Simulation summary

Compound; Theory; Remark; Result
Si0.40625Ge0.59375/Ge (substrate: Si0.4375Ge0.5625(001)); HSE06+SOC; -; "E_c(second layer) - E_c(first layer) 0.158 eV; E_v(first layer) - E_v(second layer) -0.422 eV; theoretical bandgap of the first layer 0.952 eV; theoretical bandgap of the second layer 0.688 eV"
In0.9375Al0.0625As0.875Sb0.125/In0.5625Al0.4375As0.5625Sb0.4375 (substrate: GaSb(001)); HSE06+SOC; -; "E_c(second layer) - E_c(first layer) 0.664 eV; E_v(first layer) - E_v(second layer) -0.0178 eV; theoretical bandgap of the first layer 0.250 eV; theoretical bandgap of the second layer 0.896 eV"
Hg0.6875Mg0.3125S/CdS (substrate: CdS(001)); HSE06+SOC; -; "E_c(second layer) - E_c(first layer) 0.474 eV; E_v(first layer) - E_v(second layer) 0.318 eV; theoretical bandgap of the first layer 1.32 eV; theoretical bandgap of the second layer 2.11 eV"
In0.875Al0.125As/ZnTe (substrate: ZnTe(110)); HSE06+SOC; this method failed a lab check: barrier for electrons; E_c(second layer) - E_c(first layer) 1.44 eV
Al0.6875Ga0.3125P/In0.0625Al0.9375P (substrate: Al0.125Ga0.875P(001)); HSE06+SOC; -; "E_c(second layer) - E_c(first layer) -0.160 eV; E_v(first layer) - E_v(second layer) 0.107 eV; theoretical bandgap of the first layer 2.21 eV; theoretical bandgap of the second layer 2.16 eV"
GaAs0.25P0.75/In0.0625Al0.9375As0.3125P0.6875 (substrate: In0.1875Ga0.8125P(001)); HSE06+SOC; -; "E_c(second layer) - E_c(first layer) -0.464 eV; E_v(first layer) - E_v(second layer) 0.488 eV; theoretical bandgap of the first layer 2.02 eV; theoretical bandgap of the second layer 2.05 eV"
In0.5Al0.3125Ga0.1875Sb/GaSb (substrate: GaSb(001)); HSE06+SOC; -; "E_c(second layer) - E_c(first layer) -0.164 eV; E_v(first layer) - E_v(second layer) -0.000855 eV; theoretical bandgap of the first layer 0.754 eV; theoretical bandgap of the second layer 0.589 eV"
Si0.9375Sn0.0625/Si (substrate: Si(001)); HSE06+SOC; -; "E_c(second layer) - E_c(first layer) 0.0195 eV; E_v(first layer) - E_v(second layer) 0.257 eV; theoretical bandgap of the first layer 0.846 eV; theoretical bandgap of the second layer 1.12 eV"